Calculated properties

optB88-vdW on rev-vdW-DF2 geometries gives an ordered monolayer of the amine C6H7N (R-NH2 → RNH2*, R = phenyl) on clean rhenium (0001) surface (remark: this kind of calculation missed its lab check; at one density or more, not every molecule is bonded to the surface; at one density or more, a ring has leant over, and binds through its carbons) a coverage Γ of lowest E per molecule (tested at 3.81, 4.36 and 5.08) of 3.81 molecules/nm².

r2SCAN+rVV10 gives the reaction Pd* + 2 Cl* + HNMe2(g) → Pd vacancy + PdCl(NMe2)(g) + HCl(g) at a top Pd atom (originally bonded to 4 Cl) on α-PdCl2(110) (1.55 nm² cell) (remark: this method missed its lab check on which materials etch; another spin state is close in energy) an energy change of the overall reaction per etched atom of 5.34 eV.

PBEsol on r2SCAN geometries gives Hf_Ni substitutional defect in amorphous Ni55W45 (mean of the per-site values) (remark: not checked against measurements; a learned potential made the glass) a substitutional formation energy referenced to bulk Hf and bulk Ni of 0.38 eV.

DFT-HSE06 predicts that S on P's site next to a vacancy of Ga in zinc-blende GaP (F-43m) (charge 0, spin 1, about C3v symmetry, nucleus: Ga with 4 P at 2.34 to 2.37 Å, 2.34 Å from the atom with the most spin, mean of 3 alike) has a spin-up minus spin-down electron count in the atom's Voronoi cell of 0.005 electrons, a site-projected net spin of s character (PAW sphere) of -0.003 electrons, a p-orbital spin population in the atom's PAW sphere of -0.003 electrons and an atomic d spin population ρd (PAW sphere) of 0.007 electrons.

rev-vdW-DF2 predicts that In on Si's site in free-standing monolayer WSi2N4 has a stable defect charge q (EF = midgap) of -1 e.

DFT-r2SCAN gives a near-interface V_Ga-H defect in an Al2SiO5/GaN(0001) stack (3.5 Å deep in GaN, interface 1, Ga-face (0001) GaN/Al2SiO5) (remark: one site in one model; the defect moves or rebonds away from this site; includes a wider rearrangement of the stack; an unsure charge correction; the same calculation in HSE06 missed its lab check) a (+4/+3) charge transition level above the VBM of GaN of 0.09 eV, a (+3/+2) charge transition level above the VBM of GaN of 1.11 eV and a (+3/-1) charge transition level above the VBM of GaN of 1.00 eV.

HISS predicts that Mg on Ga's site with added H near the interface of Si3N4 on the polar faces of GaN (3.2 Å deep in GaN, interface 1, Ga-face (0001) GaN/Si3N4) (remark: one site in one model; shallow levels aren't counted; its depth differs with its charge) has a stable charge from the valence band maximum to the conduction band minimum of GaN of 0.00 e.

r2SCAN with a full core hole gives an O atom (neighbours In at 2.14 Å (which has 5 O), In at 2.15 Å (6 O), In at 2.21 Å (5 O), In at 2.38 Å (6 O); 2.42 Å from the defect) at an O vacancy (charge 0; the missing O was bonded to 4 In; nearest metals In at 2.0 Å, In at 2.2 Å, In at 2.5 Å, In at 2.5 Å and In at 3.4 Å) in In2O3 (amorphous) (broadening = 1 eV, energy calibrated to expt. ZnO peak) (remark: not checked against measurements; a learned potential made the glass; it may ionize in a larger cell) a cross section at the 1st of 3 maxima in the O K-edge NEXAFS spectrum of 0.91 Mb, an O K-edge absorption cross section at the 2nd of 3 peaks of 0.61 Mb and an O K-edge absorption cross section at the 3rd of 3 peaks of 0.86 Mb.

DFT-r2SCAN predicts that an O atom (bonded to 1 In and 3 Zn; 3.42 Å from the defect) at an O vacancy holding one H (charge +1; as H on metal; the missing O was bonded to 3 Zn; nearest metals Zn at 1.7 Å, Zn at 1.8 Å, Zn at 2.7 Å, Zn at 2.9 Å and Zn at 3.2 Å) in amorphous In-Zn oxide (In:Zn = 1:2) (remark: such values missed their lab check; a learned potential made the glass) has a C_Q (e²qQ/h) of ¹⁷O of -1.49 MHz and an electric-field-gradient (EFG) asymmetry η of 0.76.

RPBE//rev-vdW-DF2 predicts that the surface reaction Ru(CH2CHCHCH2)(CO)3_ads → Ru(CH2CHCHCH2)(CO)2_ads + CO_ads on Ru(0001) with a H precoverage of 10.1 × 10¹⁴ atoms/cm² (supercell area of 1.59 nm²) (remark: a ligand is bound by another atom than usual; the search may have missed a lower arrangement of the layer) has an Ea from the adsorbed reactant of 0.29 eV.

RPBE//rev-vdW-DF2 gives Si3H8* dissociation to SiH3SiH2SiH2* + H* over Si-precovered, Si-terminated tetragonal WSi2(112) (14.5 adatoms/nm²) (supercell area of 1.24 nm²) (remark: the surface itself rearranges; an adsorbed state may be short-lived; the barrier may be far too high, as the path may not begin at the reactant's lowest pose; the search may have missed a lower arrangement of the layer) an ETS − E(separately adsorbed products) of 1.68 eV.

DFT-r2SCAN gives an In atom (with a share of the trapped electrons; neighbours O at 2.25, 2.27, 2.31, 2.36 and 2.41 Å; nearest metal Zn at 3.03 Å; 1.91 Å from the defect) at an O vacancy (charge 0; the missing O was bonded to 3 In; nearest metals In at 1.9 Å, In at 2.0 Å, In at 2.6 Å, Ga at 2.7 Å and Ga at 3.2 Å) in amorphous indium gallium zinc oxide with an atomic ratio of In:Ga:Zn = 2:1:3 (remark: not checked against measurements; a learned potential made the glass; with the core hole its sign may differ) an initial-state In 1s core-level binding energy shift relative to the In average in the defect-free film of 0.41 eV and a change in the atom's initial-state In 1s binding energy on introducing the defect of 0.27 eV.

r2SCAN+rVV10 gives the etch step (*NH)2(*O)SiF + HF(g) → (*NH)2SiF2 + *OH (HF breaking the Si-O back bond, with a neighbouring group of the surface as the proton's relay) on non-crystalline Si2N2O with functional groups at areal densities of 1.7 nm⁻² (NH2), 3.4 nm⁻² (OH) and 3.4 nm⁻² (NH) (reactant geometry at the Si center: r(Si-F) = 1.59 Å, r(Si-O) = 1.64 Å, r(Si-N) = 1.69, 1.71 Å, the 1.64 Å bond dissociates, in-plane cell area 1.18 nm²) (remark: one patch of a glass that a learned potential made; one site of one small amorphous model; the surface is metastable, as it has a lower form) a pre-reaction highest occupied energy level of the slab with respect to vacuum of -5.53 eV and a vacuum-referenced lowest unoccupied eigenvalue of the slab prior to the step of -1.09 eV.

a mean-field microkinetic model on rev-vdW-DF2 (worse than guessing on published processes) predicts that thermal ALD of NiSi on Ni/Si-terminated NiSi(010) (axes b < a < c) from Ni(EtCp)2, then SiH2Cl2 (doses: 10 Pa for 2 s then 100 Pa for 10 s, with 5 s purges) (remark: this model missed its lab check; growth from the precursor alone may be false; the model has no sink for the precursor's carbon, so any that stays limits growth; some by-products' volatility is assumed; no growth of NiSi, with solid SiC favoured; that may be false, as this functional puts deposition too far uphill; not yet steady) has a net Ni deposition per ALD cycle at 300 °C of 0.00 atoms/nm² and a net Si deposition per ALD cycle at 300 °C of 0.0083 atoms/nm².

DFT-r2SCAN gives an O atom (bonded to 1 In and 2 Ga; to 2 In and 2 Ga without the defect; 3.79 Å from the defect) at an O vacancy holding one H (charge -1; as H on metal; the missing O was bonded to 3 Ga; nearest metals Ga at 2.0 Å, Ga at 2.0 Å, Ga at 2.6 Å, In at 3.2 Å and Ga at 3.3 Å) in a-In-Ga-O (cation ratio In:Ga = 1:2) (remark: such values missed their lab check; a learned potential made the glass; metals trap two of the electrons, and in HSE06 such forms are almost never as stable as charge +1) a C_Q (e²qQ/h) of ¹⁷O of 4.82 MHz and an electric-field-gradient (EFG) asymmetry η of 0.57.

DFT-r2SCAN gives F_O–Mg_Hf in HfO2 (Pca2_1) (ground-state configuration in each charge state) (remark: not checked against measurements) a V_rel (q = -3, EF = VBM) of 6.7 Å^3, a ΔV_rel (q = -3, EF = EC) of 1.3 Å^3, a dE_f/dε_∥ ((001) biaxial strain, tension positive, charge state -3, EF = E_VBM) of -2 meV/% and a formation energy change per unit tensile strain under [100] uniaxial stress, q = -3, EF at the valence band maximum of 44 meV/%.

ωB97M-V//ωB97X-D3(BJ) predicts that the gas-phase reaction EtCpRh(CO)2 + CH3SH → Rh(CH3S)(CO)2 + EtCpH (EtCpH: 1-ethylcyclopentadiene) has an Eckart tunneling coefficient of the highest-lying transition state at 100 °C of 1, an Eckart tunneling coefficient of the highest-lying transition state at 200 °C of 1, an Eckart tunneling coefficient of the highest-lying transition state at 300 °C of 1 and an Eckart tunneling coefficient of the highest-lying transition state at 400 °C of 1.

r2SCAN+rVV10 gives the band of the Al-N stretch of NH2 bonded to Al (2 modes per cell) at the reacting site before the step N-H* + SiMe3(NMe2) → N-SiMe3* + HNMe2 on AlN(10-10) passivated with one NH2 group on every outermost Al and one H atom on every outermost N (0.9 nm² surface cell) (remark: not checked against measurements) a surface-normal component of the infrared intensity per cell of 44 km/mol.

B3LYP-D4/C-PCM predicts that the second intermediate in the aqueous cleavage of the Si-N bond of Si(OH)3-NHSi(OH)3 (a cluster model of silicon nitride) by H3PO4 (3 further explicit waters, etchant at 1 mol/L, associative path; at this point: adduct) has a Si(central)–N(leaving) bond length of 1.981 angstrom.

RPBE//rev-vdW-DF2 gives the reaction TaI5* → TaI4* + I* on Si-terminated TaSi2(10-12) precovered with 6.5 I per nm² (supercell area of 1.53 nm²) (remark: the surface itself rearranges; the search may have missed a lower arrangement of the layer; the barrier may be too low, as DFT didn't follow the whole path) an apparent activation barrier, referenced to the gas-phase reactant of 1.52 eV.

HSE06 ΔSCF on r2SCAN geometries gives Si_La–Zr_La in hexagonal La2O3 (charge +2, atom: O with 1 Si at 1.68 Å, 1 Zr at 2.20 Å and 2 La at 2.54 Å, 1.7 Å from the defect) (remark: such values missed their lab check) an O 1s binding energy shift with respect to the corresponding site in the pristine bulk of 1.68 eV and an O 1s core-level binding energy shift relative to the average over O sites in the perfect crystal of 1.81 eV.

RPBE//rev-vdW-DF2 gives CH3NCH adsorbed on Pt(111) (remark: the same calculation in rev-vdW-DF2 missed its lab check) a ΔEf (vs. CH4(g), NH3(g), H2(g)) of 2.76 eV.

DFT-HSE06 gives Zn_Al–Zr_Al in α-Al2O3 (ground-state configuration in each charge state) (remark: the supercell may bias an open shell's anisotropy; its two charges lie on unlike sites or axes; not checked against measurements) an ε(+1/0) − E_VBM at ΔV/V = -1.5% (hydrostatic) of 0.587 eV, an ε(+1/0) − E_VBM at ΔV/V = +1.5% (hydrostatic) of 0.594 eV, a Fermi level above EV at which the stable charge state changes between +1 and 0, with -2% biaxial strain in the (001) plane of 0.582 eV, a Fermi level above EV at which the stable charge state changes between +1 and 0, with +2% biaxial strain in the (001) plane of 0.429 eV, a (+1/0) charge transition level above the VBM at -1% strain under uniaxial stress along [100], most favorable defect orientation of 0.593 eV and a (+1/0) charge transition level above the VBM at +1% strain under uniaxial stress along [100], most favorable defect orientation of 0.575 eV.

DFT-r2SCAN predicts that the point defect Si_W in W (Pm-3n) (lowest-energy inequivalent site) has a net Bader charge of silicon of -0.62 e, a magnetic moment on the Si atom of 0 μB, a relaxation volume ΔV_rel of -4.6 Å^3 and a shortest Si-W interatomic distance of 2.79 angstrom.